Calculated properties

HSE06 ΔSCF gives a Ge atom (bonded to 2 Si at 2.40 to 2.41 Å and 1 Ge at 2.58 Å; 2.0 Å from the defect's centre; 8.1 Å into the Si0.75Ge0.25 from the other interface) at a Si vacancy (charge 0; 8.9 Å into the Si0.75Ge0.25 from the interface) in a stack of SiO2/Si0.75Ge0.25(001) strained to Si (remark: atoms' shifts narrowly missed their lab check; one small model of the interface; the alloy is an ordered stand-in) a core-level Ge 2p binding-energy shift (relative to the mean line inside the Si0.75Ge0.25 without the defect) of 0.06 eV.
r2SCAN ΔSCF on HSE06 geometries gives a Ge atom (bonded to 3 Si at 2.38 to 2.42 Å and 1 Ge at 2.43 Å; 3.8 Å from the defect's centre; 0.7 Å into the Si0.5Ge0.5 from the interface) at a Ge vacancy (charge -1; spin moment 1 μB; 3.5 Å into the Si0.5Ge0.5 from the interface) in a stack of pseudomorphic Si0.5Ge0.5/Si(001) (remark: atoms' shifts narrowly missed their lab check; one small model of the interface; the mean of any spin-split line) a core-level Ge 2p binding-energy shift (relative to the mean line inside the Si0.5Ge0.5 without the defect) of -0.34 eV.